First-principles data

r2SCAN+rVV10 run on adsorbate-free GaSb(110), reaction H2Se(g) → SeH* + H* (dissociative adsorption; SeH goes to the Ga atom and H to the Sb atom) at two bonded surface atoms (bare Ga and bare Sb), surface cell area 1.58 nm² finished: length of the newly formed Se-Ga bond in the product = 2.37 angstrom, length of the newly formed H-Sb bond in the product = 1.71 angstrom